DFT results

Compound	Case	Functional	Remark	Position of the 5th of 5 absorption peaks at the O K edge [eV]
amorphous oxide with a metal composition of In:Ga:Zn = 3:2:1	O atom (neighbours Ga at 1.85 Å (which has 5 O), In at 2.16 Å (6 O), In at 2.23 Å (6 O)), melt-quench model no. 3, without defects, 1 eV smearing, energy calibration from the experimental ZnO peak position	r2SCAN with a full core hole	such values missed their lab check; a learned potential made the glass	545.6
amorphous oxide with a metal composition of In:Ga:Zn = 2:3:1	O atom (neighbours Ga at 1.84 Å (which has 5 O), Zn at 1.97 Å (4 O), In at 2.06 Å (5 O)), melt-quench model no. 8, without defects, 1 eV smearing, energy calibration from the experimental ZnO peak position	r2SCAN with half a core hole	such values missed their lab check; a learned potential made the glass	547.3